DFT results

With DD-PBE0 on HSE06 geometries, we obtain for B replacing Si neighboring Sc replacing Si in 4H-SiC (4H polytype, charge -1, spin 1/2, on the hexagonal site of Si and the quasi-cubic site of Si, about Cs symmetry, nucleus: Si with 4 C at 1.87 to 1.90 Å, 1.88 Å from the atom with the most spin, mean of 2 alike) (remark: the isotropic part lacks core polarization) an isotropic ²⁹Si hyperfine coupling a of 26.9 MHz and an axial ²⁹Si hyperfine coupling b (A∥ = a + 2b) of 0.28 MHz.
Calculations on C replacing O in α-Al2O3 (total magnetic moment 1 μB for q = +5 and 0 μB for q = +4, metastable configuration at q = +4) with HISS (remark: it has rearranged away from the named sites; one charge is never the lowest (negative U); the same atoms are lower as another defect; an unsure charge correction; such values missed their lab check) yield an emission width at 0 K (electron capture at charge +5) of 0.88 eV.
Calculations on the LaCl2⁺ + NiPr2 + 2e⁻ channel in electron ionization of gas-phase LaCl2(NiPr2) with ωB97M-V//ωB97X-D3(BJ) (remark: not checked against measurements) yield a thermochemical threshold energy at 0 K of 9.74 eV.
Calculations on non-centrosymmetric orthorhombic ZrO2 (Pca2_1) with a cation-site Al fraction of 12.5%, a compensating O-site vacancy fraction of 3.12% and dopant clustering on adjacent sites (no external stress, supercell composition Zr28Al4O62) with HSE06 on r2SCAN+rVV10 geometries (remark: not checked against measurements) yield a calculated band gap (counting any defect levels) of 5.08 eV.
Calculations on the reaction AsH2C(CH3)3(g) → AsHC(CH3)3* + H* (dissociative adsorption) at the two atoms of one dimer (bare Ge and bare Ge) on otherwise Cl-terminated Ge(001)-(2×1) (lateral cell area of 2.56 nm²) with RPBE//r2SCAN+rVV10 (remark: not checked against measurements) yield an adsorption energy before reaction (negative if bound) of -0.76 eV and a reaction energy (from the separated reactants to the product) of -0.56 eV.
With PBEsol ΔSCF on r2SCAN+rVV10 geometries, we obtain for an O atom (in CO; bonded to C) of reacted Mo(CO)6 (split into C5MoO5 (on Cu) and CO (on Cu)) on bare (100)-oriented copper surface (adsorbed at an areal density of 0.99/nm²) (remark: its lab check passed, but had no case like this; other products may be lower) a core-level O 1s binding energy (from the Fermi level, calibrated to one measured line) of 530.87 eV.
With r2SCAN meta-GGA, we obtain for Ru at the coincidence-site interface joining Rh(111) to TiN(001) (ground-state solute site, one solute per 1.00 nm² of interface, lattice-matched at 16:11 surface cells with a 4.3° twist, TiN strained by 2.4% and -0.8%) (remark: an idealized interface, with no sites tried inside the TiN) a shortest Ru-Rh distance from the solute of 2.63 Å, a Bader charge of the Ru solute of 0.24 e and a Voronoi volume of the Ru solute of 13.8 Å³.
With r2SCAN meta-GGA, we obtain for an O atom (bonded to 1 In, 2 Ga and 1 Zn; 3.74 Å from the defect) at an O vacancy holding one H (charge -1; as H on metal; the missing O was bonded to 1 In, 1 Ga and 2 Zn; nearest metals In at 1.6 Å, Ga at 1.6 Å, Zn at 2.5 Å, Ga at 2.9 Å and Zn at 2.9 Å) in amorphous indium gallium zinc oxide with an atomic ratio of In:Ga:Zn = 1:1:2 (remark: such values missed their lab check; a learned potential made the glass; metals trap two of the electrons, and in HSE06 such forms are almost never as stable as charge +1) a quadrupole coupling C_Q of ¹⁷O of 2.37 MHz and a field-gradient asymmetry η of 0.47.
With transition-state theory on rev-vdW-DF2 with r2SCAN+rVV10's prefactor, we obtain for a single H adatom on bare wurtzite ZnO(10-10) (remark: the same calculation in r2SCAN+rVV10 missed its lab check on barriers) a rate per path of hopping in the second easiest direction (25 °C) of 7.1e-17 s⁻¹, a rate per path of hopping in the second easiest direction (100 °C) of 6.1e-11 s⁻¹, a rate per path of hopping in the second easiest direction (250 °C) of 0.00038 s⁻¹ and a rate per path of hopping in the second easiest direction (400 °C) of 2.4 s⁻¹.
With RPBE//r2SCAN+rVV10, we obtain for the reaction Y* + 3 HCl(g) + 2 N2H4(g) → Y vacancy holding 3 H + YCl3(N2H4)2(g) at a top Y atom (originally bonded to 5 O) on bare bixbyite-type Y2O3(111) (A = 1.94 nm² per surface cell) (remark: not checked against measurements) an overall reaction energy per atom removed of -2.65 eV.
Calculations on one He atom in a-SiO_x with x = 1.75 (simulation cell: Si40O70) (solute at rest in its lowest-energy site in one amorphous cell, centred 3.16 Å from the nearest atom of the solute-free host, minimum solute–host separation r(He–O) = 3.15 Å) with r2SCAN+rVV10 (remark: the glass is a bond-switching model) yield a Bader charge of He of -0.01 e, a largest displacement of an atom of the glass of 0.02 Å and a strain energy of the glass of 0.00 eV.
With PBE0-D3(BJ) on r2SCAN+rVV10 geometries, we obtain for the reaction Si-O + H2 → Si-H + H-O of one molecule with one Si-O bond in densified amorphous SiO2 (at one 1.63 Å bond picked as typical, with the attacked Si bonded to 4 O, and the leaving O to 2 Si at an angle of 131° to the bond) (remark: not checked against measurements; the glass is a bond-switching model) an energy of the molecule beside the bond before it reacts (relative to the free gas and the empty glass) of -0.03 eV.
Calculations on the band of the Hf-O stretch of O bonded to C and Hf (mixed with the O-C stretch of CH3 bonded to O; 2 modes per cell) at the reacting site after the step Si-H* + Hf(OMe)4 → Si-Hf(OMe)3* + MeOH on Si(100)-(2×1)-H phase with all dimers doubly occupied as H–Si–Si–H (A_cell = 1.2 nm²) with r2SCAN+rVV10 (remark: the product may have lower forms) yield a harmonic wavenumber (intensity-weighted mean) of 503 cm-1 and a harmonic wavenumber with D in place of H of 474 cm-1.
With PBE0-D3(BJ) on r2SCAN+rVV10 geometries, we obtain for one N2 molecule in WO3 (amorphous) (site of lowest insertion energy in one supercell, nearest atom of the unperturbed glass 3.02 Å from its center, tightest contact N–W 2.62 Å) (remark: not checked against measurements; a learned potential made the glass; its cells are open ones, with large voids) a solution energy (from the free gas, negative if bound) of -0.37 eV.
With r2SCAN+rVV10, we obtain for ZrCl4 adsorbed on the clean NiO(100) surface (molecularly adsorbed at 0.73 per nm²) (remark: no Hubbard U) a deformation energy of the surface of 0.80 eV, a deformation energy of the adsorbate of 2.36 eV, an interaction energy of the deformed adsorbate and surface of -6.10 eV, a nonlocal dispersion term of the adsorption energy of -0.69 eV, a zero-point energy change on adsorption of 0.04 eV and a highest harmonic wavenumber of the adsorbate of 637 cm-1.
With HSE06 hybrid DFT, we obtain for C replacing O neighboring Ti replacing Hf in HfZrO4 (space group Pc) (polar orthorhombic phase, Hf and Zr in alternate (001) planes, charge -1, spin 1/2, on the O site with 2 Hf and 1 Zr at a mean 2.11 Å, about C1 symmetry, nucleus: O with 1 Hf at 2.02 Å, 1 Ti at 2.09 Å and 1 Zr at 2.14 Å, 2.67 Å from the atom with the most spin) (remark: this charge is never the stable one) a net p spin on the atom (in its PAW sphere) of 0.029 electrons.
With r2SCAN on HSE06 geometries, we obtain for Sn replacing Hf neighboring Sr replacing Hf in monoclinic HfO2 (charge -1, spin 1/2, about C1 symmetry, nucleus: Hf with 7 O at 2.03 to 2.29 Å, 2.14 Å from the atom with the most spin) (remark: this charge is never the stable one; the isotropic part lacks core polarization) an isotropic ¹⁷⁷Hf hyperfine coupling a of -7.97 MHz and an axial ¹⁷⁷Hf hyperfine coupling b (A∥ = a + 2b) of 1.34 MHz.
With r2SCAN+rVV10, we obtain for hexafluorobutadiene adsorbed on bare TiN(111), ending in Ti (coverage 1.08 per nm², intact) (remark: the slab's magnetism is unchecked; the slab's magnetism is probably much exaggerated; at best metastable, as a reacted form is lower in r2SCAN+rVV10) a deformation energy of the surface of 0.03 eV, a deformation energy of the adsorbate of 0.14 eV, an interaction energy of the deformed adsorbate and surface of -0.75 eV and a nonlocal dispersion term of the adsorption energy of -0.38 eV.
Calculations on a surface Ir atom (bonded to 9 Ir, and to Cl of the adsorbate; 1.2 Å below the adsorbate-free surface's top heavy atom) beside intact adsorbed MoOCl4 on Ir(111), with a quarter layer of O in fcc hollows (2×2) (coverage 0.98 per nm²) with RPBE ΔSCF on r2SCAN+rVV10 geometries (remark: its lab check passed, but had no case like this; at best metastable, as a reacted form is lower) yield a core-level Ir 4f7/2 binding energy (from the Fermi level, calibrated to one measured line) of 60.44 eV and a core-level Ir 4f7/2 binding-energy shift (relative to the substrate's own line) of -0.37 eV.
With HSE06 hybrid DFT, we obtain for Y replacing Al neighboring Zr replacing Al in 2H-AlN (most stable geometry for each charge state) (remark: not checked against measurements) a change in formation energy at a hydrostatic volume change of -1.5% (charge +1, Fermi level at the valence band top) of 415 meV, a change in formation energy at a hydrostatic volume change of +1.5% (charge +1, Fermi level at the valence band top) of -403 meV, a change in formation energy at -2% biaxial strain in the (001) plane (charge +1, Fermi level at the valence band top) of 850 meV, a change in formation energy at +2% biaxial strain in the (001) plane (charge +1, Fermi level at the valence band top) of -863 meV, a change in formation energy at -1% strain under uniaxial stress along [100] in the most favourable orientation (charge +1, Fermi level at the valence band top) of 143 meV and a change in formation energy at +1% strain under uniaxial stress along [100] in the most favourable orientation (charge +1, Fermi level at the valence band top) of -158 meV.
Calculations on GaAlAs2 (P-4m2) doped with cadmium to 6.8×10²⁰ cm⁻³ (6.25% of the gallium sites) (atomically ordered alloy, neutral dopants on a regular lattice, r2SCAN cell of the dopant-free crystal, SOC off) with HSE06 on r2SCAN geometries (remark: this method missed its lab check) yield a calculated change in the band gap (undoped host with as many holes in jellium) of -0.014 eV, a rise of the absorption edge (undoped host with as many holes in jellium) of 0.247 eV, an optical effective mass (undoped host with as many holes in jellium) of 0.468 m_e and a unscreened plasma energy (undoped host with as many holes in jellium) of 1.42 eV.
Calculations on the gas-phase ligand exchange SiBr4 + BCl3 → SiBr3Cl + BBrCl2 with transition-state theory with Eckart tunneling on ωB97M-V//ωB97X-D3(BJ) (remark: not checked against measurements) yield a log10 of the reaction probability per collision (100 °C, high-pressure limit) of -25.1, a log10 of the reaction probability per collision (200 °C, high-pressure limit) of -20.9, a log10 of the reaction probability per collision (300 °C, high-pressure limit) of -18.1 and a log10 of the reaction probability per collision (400 °C, high-pressure limit) of -16.2.
With HSE06 ΔSCF on r2SCAN geometries, we obtain for Y replacing In in cubic InP (space group F-43m) (charge 0, atom: In with 4 P at 2.55 to 2.56 Å, 4.2 Å from the defect) (remark: such values missed their lab check, which had only other elements; one k-point can split like atoms by about 0.3 eV) a core-level In 3d binding-energy shift (relative to the perfect crystal) of 0.01 eV.
With LAK on r2SCAN geometries, we obtain for an O atom (bonded to 2 In and 2 Zn; 3.11 Å from the defect) at an O vacancy with one H 2.6 Å away (charge +1; as H on metal; the missing O was bonded to 1 In and 3 Zn; the metals nearest to the vacant site are Zn at 2.4 Å, Zn at 2.6 Å, Zn at 2.7 Å, In at 2.9 Å and Zn at 3.1 Å) in a-In-Zn-O (cation ratio In:Zn = 1:5) (remark: such values missed their lab check; a learned potential made the glass; includes a lasting rearrangement of the glass) a quadrupole coupling C_Q of ¹⁷O of 2.22 MHz.